Computed values

LDA run on C34H22S4 in C2/m, at 0.5 GPa finished: effective mass of electrons = 1.74 m₀
r²SCAN run on vacancy-ordered double perovskite rubidium hexachloroplatinate finished: effective mass of electrons = 0.75 m₀
mBJ run on zinc-blende cadmium sulfide finished: effective mass of electrons = 0.25 m₀ [experiment: CdS (P63mc): electron mass = 0.2 m_e (at Γ)]
r2SCAN+rVV10 run on Se2S in #1 finished: effective mass of electrons = 0.38 m₀
rVV10 run on C6H9N3S2 in #4, -1.2% (001) biaxial strain finished: effective mass of electrons = 1.96 m₀
HSE06 run on Ba2MgS3 in P-3m1 finished: effective mass of electrons = 0.44 m₀
GGA-PBEsol run on cesium barium cadmium selenide Cs2BaCd2Se4 in #12 finished: effective mass of electrons = 0.22 m₀
r2SCAN+D3(BJ) run on N3I in Cmc21, at 4 GPa finished: effective mass of electrons = 2.47 m₀